compound	space group	theory	lowest zone-centre optic mode frequency (negative when imaginary) [cm^-1]
In₄AuPd	#123	hybrid DFT (HSE06)	69.05